Calculated properties

The reaction O-[C4H12NSi]* + MoCp2H2 → O-MoH(C5H5)2* + [C4H12NSi]H (MoCp2H2 = bis(cyclopentadienyl)dihydridomolybdenum) at a full inhibitor layer of bis(dimethylamino)dimethylsilane (bound by SiMe2(NMe2)2 + H* → SiC4H12N* + C2H7N; 2.1 per nm²), less one molecule per cell, on amorphous SiO2 surface with an OH density of 4.1 nm⁻² (1.45 nm² supercell) was studied in ωB97M-V//r²SCAN+rVV10 (remark: not checked against measurements; an unconfirmed saddle; one patch of a glass that a learned potential made; the reference layer relaxed to a lower form; the slab has a lower form), where its transition-state energy referenced to the reactants at infinite separation equals 2.27 eV and its ΔE‡ (from the adsorbed state) equals 3.15 eV.

The reaction Hf(NMe2)4 → Hf(NMe2)3* + NMe2* (Hf(NMe2)4 = tetrakis(dimethylamido)hafnium) at a full inhibitor layer of 3-hexyne (bound by hexyne → C6H9* + ½ H2; 3.2 per nm²) on bare Ru(0001) (1.57 nm² cell) was studied in r²SCAN+rVV10 (remark: not checked against measurements; from a constrained structure, not a true saddle), where its transition-state energy referenced to the reactants at infinite separation equals 2.53 eV, its ΔE‡ (from the adsorbed state) equals 3.41 eV and its inhibitor-induced shift in transition-state energy (inhibited minus uninhibited surface, each at its best site) equals 5.72 eV.

Within optB88-vdW//r²SCAN+rVV10, the reaction O-H* + MoO2Cl2 → O-MoO2Cl* + HCl at a full inhibitor layer of hexafluoroacetylacetone (enol) (bound by Hhfac + OH* → C5HO2F6* + H2O; 2.7 per nm²) on amorphous Al2O3 surface with an OH density of 7.2 nm⁻² (1.11 nm² supercell) (remark: not checked against measurements; one patch of a glass that a learned potential made; the slab has a lower form) is found to have a transition-state energy referenced to the reactants at infinite separation of 0.89 eV, a ΔE‡ (from the adsorbed state) of 1.47 eV, a reaction energy to the adsorbed products, relative to the separated reactants of 0.23 eV and an overall reaction energy, separated reactants to separated products of 0.39 eV.

Within HSE06-D3(BJ)//r²SCAN+rVV10, the reaction N-H* + Hf(NMe2)4 → N-Hf(NMe2)3* + HNMe2 (Hf(NMe2)4 = tetrakis(dimethylamido)hafnium) at a full inhibitor layer of trichloro(propyl)silane (bound by Si(nPr)Cl3 + H* → SiC3H7Cl2* + HCl; 2.6 per nm²), less one molecule per cell, on amorphous Si3N4, surface groups: 4.3 NH2/nm² + 4.3 NH/nm² (1.16 nm² supercell) (remark: not checked against measurements; its edge-sharing tetrahedra may be unusually reactive; one patch of a glass that a learned potential made; the slab has a lower form) is found to have a transition-state energy referenced to the reactants at infinite separation of 0.45 eV, a ΔE‡ (from the adsorbed state) of 1.14 eV, an inhibitor-induced shift in transition-state energy (inhibited minus uninhibited surface, each at its best site) of 1.38 eV, a reaction energy to the adsorbed products, relative to the separated reactants of 0.11 eV and an overall reaction energy, separated reactants to separated products of 0.01 eV.

The reaction Ru(EtCp)2 → C14H17Ru* + H* (by C-H scission, on the surface's metal atoms; Ru(EtCp)2 = bis(ethylcyclopentadienyl)ruthenium) at a full inhibitor layer of hexamethyldisilazane (bound by SiMe3(NHSiMe3) → Si2C6H18N* + ½ H2; 1.7 per nm²), less one molecule per cell, on clean TiN(100) surface (1.78 nm² supercell) was studied in r²SCAN+rVV10 (remark: not checked against measurements; from a constrained structure, not a true saddle), where its transition-state energy referenced to the reactants at infinite separation equals -0.22 eV, its ΔE‡ (from the adsorbed state) equals 1.11 eV and its inhibitor-induced shift in transition-state energy (inhibited minus uninhibited surface, each at its best site) equals -0.55 eV.

Within rev-vdW-DF2//r²SCAN+rVV10, the reaction Mo(NMe2)4 → C8H23MoN4* + H* (by C-H scission; Mo(NMe2)4 = tetrakis(dimethylamido)molybdenum) at a full inhibitor layer of aniline (bound by aniline → C6H6N* + ½ H2; 2.0 per nm²) on clean W(110) surface (1.48 nm² supercell) (remark: not checked against measurements; an unconfirmed saddle) is found to have a transition-state energy referenced to the reactants at infinite separation of -0.21 eV, a ΔE‡ (from the adsorbed state) of 0.62 eV and an inhibitor-induced shift in transition-state energy (inhibited minus uninhibited surface, each at its best site) of 3.61 eV.

The reaction Ru(EtCp)2 → C14H17Ru* + H* (by C-H scission; Ru(EtCp)2 = bis(ethylcyclopentadienyl)ruthenium) at a full inhibitor layer of HCOOH (bound by HCOOH → CHO2* + ½ H2; 6.7 per nm²) on clean Cu(111) surface (1.48 nm² supercell) was studied in optB88-vdW//r²SCAN+rVV10 (remark: not checked against measurements; an unconfirmed saddle; the inhibitors move aside, over an unknown barrier), where its transition-state energy referenced to the reactants at infinite separation equals 1.69 eV, its ΔE‡ (from the adsorbed state) equals 2.84 eV and its inhibitor-induced shift in transition-state energy (inhibited minus uninhibited surface, each at its best site) equals 1.52 eV.

The reaction O-[C4H12NSi]* + Hf(MeCp)2Me(OMe) → O-Hf(MeCp)2(OMe)* + [C4H12NSi]Me (Hf(MeCp)2Me(OMe) = methoxo(methyl)bis(methylcyclopentadienyl)hafnium) at a full inhibitor layer of bis(dimethylamino)dimethylsilane (bound by SiMe2(NMe2)2 + H* → SiC4H12N* + C2H7N; 1.7 per nm²) on amorphous HfO2 surface with an OH density of 6.7 nm⁻² (1.19 nm² supercell) was studied in rev-vdW-DF2//r²SCAN+rVV10 (remark: not checked against measurements; from a constrained structure, not a true saddle; one patch of a glass that a learned potential made; other bonds change too), where its transition-state energy referenced to the reactants at infinite separation equals 3.34 eV and its ΔE‡ (from the adsorbed state) equals 3.91 eV.

Within r²SCAN+rVV10, the reaction MoCl5 → MoCl4* + Cl* at a full inhibitor layer of bis(dimethylamino)dimethylsilane (bound by SiMe2(NMe2)2 → SiC6H17N2* + ½ H2; 2.0 per nm²) on clean Mo(110) surface (1.54 nm² supercell) (remark: not checked against measurements; from a constrained structure, not a true saddle; the inhibitors move aside, over an unknown barrier) is found to have a transition-state energy referenced to the reactants at infinite separation of -5.55 eV.

Within r²SCAN on r²SCAN+rVV10 geometries, the reaction Si-N + H2 → Si-H + H-N of one molecule with one Si-N bond in hydrogenated amorphous silicon carbonitride (a-SiCN:H, 39 at.% H, Si36N22C28H54 cell) (site-averaged over 3 representative bonds) (remark: barely checked against measurements; the glass is a bond-switching model; probably about 0.2 eV too low, to judge by coupled cluster on molecules; at some sites a higher saddle may lie on the way) is found to have a TS energy (relative to the isolated molecule and bare glass) of 2.47 eV and a ΔE‡ relative to the molecule's lowest minimum beside the bond of 2.45 eV.